First-principles data

tetragonal sodium thallium indium chloride (NaTl₂InCl₆) [I4/m] / r2SCAN+rVV10 / field gradient Vzz (In): 1.52 ×10²¹ V/m² / field gradient's asymmetry (In): 0.00 / quadrupole coupling size (In): 28.4 MHz / highest NQR line (In): 4.73 MHz